fcc palladium (+1.5% biaxial strain in the (111) plane) was studied in GFN1-xTB (tight binding), where its E$_{strained}$ − E$_{unstrained}$ equals 2.131 meV per atom and its mean in-plane stress σ$_∥$ (positive = tensile) equals 1.562 GPa. Within DFT (PBEsol), Zn4S2SeTe (P3m1) (+2% uniaxial strain along [0001]) is found to have an E$_{strained}$ − E$_{unstrained}$ of 2.729 meV per atom and a uniaxial tensile stress (negative in compression) of 2.182 GPa. Within BLYP+D3, CaH$_2$ (calcium dihydride) (Fm$\bar{3}$m) (+1% biaxial strain in the (001) plane, other dimensions held) is found to have an E$_{strained}$ − E$_{unstrained}$ of 0.803 meV per atom and a mean in-plane stress σ$_∥$ (positive = tensile) of 0.970 GPa. yttrium scandium gallium nitride (Y$_6$ScGaN$_8$) (P2/m) (+3% biaxial strain in the (001) plane) was studied in MACE-MPA-0 (machine-learned potential), where its E$_{strained}$ − E$_{unstrained}$ equals 25.14 meV per atom and its mean in-plane stress σ$_∥$ (positive = tensile) equals 9.174 GPa. Within PET-OMat-S (machine-learned potential), Ti4GeN2 (Cmcm) (+3% uniaxial strain along [100], other dimensions held) is found to have an E$_{strained}$ − E$_{unstrained}$ of 8.955 meV per atom and a uniaxial tensile stress (negative in compression) of 7.674 GPa. Co$_3$Ni$_4$ intermetallic (R3) (+1.5% shear strain between [1-100] and [0001]) was studied in PET-OMat-S (machine-learned potential), where its E$_{strained}$ − E$_{unstrained}$ equals 0.659 meV per atom and its σ$_{shear}$ equals 1.302 GPa. Fe3Sn2 (R-3m) (+3% biaxial strain in the (0001) plane, other dimensions held) was studied in MACE-MPA-0 (machine-learned potential), where its E$_{strained}$ − E$_{unstrained}$ equals 16.50 meV per atom and its mean in-plane stress σ$_∥$ (positive = tensile) equals 4.874 GPa. CoNiGeSi (Pm) (+1% biaxial strain in the (001) plane) was studied in MACE-MPA-0 (machine-learned potential), where its E$_{strained}$ − E$_{unstrained}$ equals 1.825 meV per atom and its mean in-plane stress σ$_∥$ (positive = tensile) equals 2.300 GPa. LaAg3Sb2 (P-3m1) (+1.12% shear strain between [1-100] and [11-20]) was studied in SevenNet-l3i5 (machine-learned potential), where its E$_{strained}$ − E$_{unstrained}$ equals 0.115 meV per atom and its σ$_{shear}$ equals 0.138 GPa. CuAlSiTe$_4$ (I$\bar{4}$) (-2% biaxial strain in the (001) plane) was studied in DFT (r2SCAN), where its E$_{strained}$ − E$_{unstrained}$ equals 3.268 meV per atom and its mean in-plane stress σ$_∥$ (positive = tensile) equals -0.879 GPa. CsHgTlCl6 (P312) (+3% uniaxial strain along [11-20]) was studied in DFT (r2SCAN), where its E$_{strained}$ − E$_{unstrained}$ equals 0.808 meV per atom and its uniaxial tensile stress (negative in compression) equals 0.263 GPa. In$_5$P$_2$Bi$_2$Sb (C2) (-1.5% biaxial strain in the (001) plane) was studied in SG4, where its E$_{strained}$ − E$_{unstrained}$ equals 3.336 meV per atom and its mean in-plane stress σ$_∥$ (positive = tensile) equals -1.140 GPa. Within DFT (PBEsol), CuInSn2O6 (R3) (-1% uniaxial strain along [11-20]) is found to have an E$_{strained}$ − E$_{unstrained}$ of 0.774 meV per atom and a uniaxial tensile stress (negative in compression) of -1.791 GPa. Within MACE-MPA-0+D3(BJ) (machine-learned potential), kesterite-type copper zinc tin sulphide (-3.6% uniaxial strain along [110]) is found to have an E$_{strained}$ − E$_{unstrained}$ of 5.790 meV per atom and a uniaxial tensile stress (negative in compression) of -2.627 GPa. Within PET-MAD-S 1.6+D3(BJ) (machine-learned potential), AuCl$_3$ (auric chloride) (P2$_1$/c) (+1% biaxial strain in the (001) plane) is found to have an E$_{strained}$ − E$_{unstrained}$ of 0.262 meV per atom and a mean in-plane stress σ$_∥$ (positive = tensile) of 0.158 GPa. Within PET-OMat-S (machine-learned potential), Ti$_3$Ag$_3$Au intermetallic (Cmmm) (-2.4% biaxial strain in the (010) plane) is found to have an E$_{strained}$ − E$_{unstrained}$ of 9.856 meV per atom and a mean in-plane stress σ$_∥$ (positive = tensile) of -3.579 GPa. In3GaSb4 (I-42m) (+2% uniaxial strain along [110], other dimensions held) was studied in DFT (r2SCAN), where its E$_{strained}$ − E$_{unstrained}$ equals 3.089 meV per atom and its uniaxial tensile stress (negative in compression) equals 1.522 GPa. Within SevenNet-l3i5 (machine-learned potential), Mg2Pd6B (Fm-3m) (+3% uniaxial strain along [110]) is found to have an E$_{strained}$ − E$_{unstrained}$ of 3.415 meV per atom and a uniaxial tensile stress (negative in compression) of 2.351 GPa. Within r²SCAN+D3(BJ), Ge$_3$SSe$_3$Te$_2$ (P3m1) (-1.2% biaxial strain in the (0001) plane) (remark: doubtful) is found to have an E$_{strained}$ − E$_{unstrained}$ of 2.093 meV per atom. Ga$_4$AlAsP$_4$ (Imm2) (+6.75% shear strain between [100] and [010]) was studied in GFN1-xTB (tight binding), where its E$_{strained}$ − E$_{unstrained}$ equals 8.318 meV per atom and its σ$_{shear}$ equals 1.765 GPa. Within PET-MAD-S 1.6 (machine-learned potential), 211 MAX phase vanadium aluminium carbide (-2.4% biaxial strain in the (11-20) plane) is found to have an E$_{strained}$ − E$_{unstrained}$ of 16.87 meV per atom and a mean in-plane stress σ$_∥$ (positive = tensile) of -9.907 GPa. Within DFT-LDA, γ-GaSe (R3m) (+1.6% uniaxial strain along [1-100]) is found to have an E$_{strained}$ − E$_{unstrained}$ of 1.635 meV per atom and a uniaxial tensile stress (negative in compression) of 1.356 GPa. SrAuO2 (C2/m) (-1.5% uniaxial strain along [010], other dimensions held) was studied in DFT (PBEsol), where its E$_{strained}$ − E$_{unstrained}$ equals 2.205 meV per atom and its uniaxial tensile stress (negative in compression) equals -2.760 GPa. Within MACE-MPA-0 (machine-learned potential), AgAu2Pb (Cmc21) (-1.5% biaxial strain in the (100) plane) is found to have an E$_{strained}$ − E$_{unstrained}$ of 1.034 meV per atom and a mean in-plane stress σ$_∥$ (positive = tensile) of -0.480 GPa. Within BEEF-vdW, ordered Hg$_{0.5}$Zn$_{0.5}$Se (Cm) (-0.75% uniaxial strain along [11-20]) is found to have an E$_{strained}$ − E$_{unstrained}$ of 0.227 meV per atom and a uniaxial tensile stress (negative in compression) of -0.316 GPa. RbKBrI (P4/mmm) (+1.6% biaxial strain in the (110) plane, other dimensions held) was studied in DFT (PBEsol), where its E$_{strained}$ − E$_{unstrained}$ equals 2.015 meV per atom and its mean in-plane stress σ$_∥$ (positive = tensile) equals 0.482 GPa. Within DFT (r2SCAN), KHg$_4$Bi$_3$ intermetallic (P4/mmm) (-4.5% biaxial strain in the (001) plane, other dimensions held) is found to have an E$_{strained}$ − E$_{unstrained}$ of 40.77 meV per atom and a mean in-plane stress σ$_∥$ (positive = tensile) of -4.969 GPa. Within DFT-LDA, HfFe$_5$ intermetallic (F$\bar{4}$3m) (-2% biaxial strain in the (001) plane) is found to have an E$_{strained}$ − E$_{unstrained}$ of 10.07 meV per atom and a mean in-plane stress σ$_∥$ (positive = tensile) of -6.540 GPa. Al$_3$B$_4$P$_5$As$_2$ (Imm2) (+1.5% biaxial strain in the (010) plane) was studied in rMS-RPBEl, where its E$_{strained}$ − E$_{unstrained}$ equals 6.054 meV per atom and its mean in-plane stress σ$_∥$ (positive = tensile) equals 4.013 GPa. Cd$_3$MgS$_2$Se$_2$ (Cmmm) (+1% uniaxial strain along [010], other dimensions held) was studied in DFT (r2SCAN), where its E$_{strained}$ − E$_{unstrained}$ equals 0.624 meV per atom and its uniaxial tensile stress (negative in compression) equals 1.222 GPa. Within SevenNet-l3i5 (machine-learned potential), Cd2Zn3S3Se2 (R3m) (+1.6% uniaxial strain along [0001]) is found to have an E$_{strained}$ − E$_{unstrained}$ of 1.504 meV per atom and a uniaxial tensile stress (negative in compression) of 1.277 GPa. Within DFT (PBEsol), chalcopyrite zinc germanium diphosphide (+3% uniaxial strain along [110], other dimensions held) is found to have an E$_{strained}$ − E$_{unstrained}$ of 8.131 meV per atom and a uniaxial tensile stress (negative in compression) of 4.430 GPa.